TiSn3Te4S4 (P2/m)
functional: LDA
remark: doubtful: it includes the strain energy of another functional's geometry
energy of formation: -0.4 eV per atom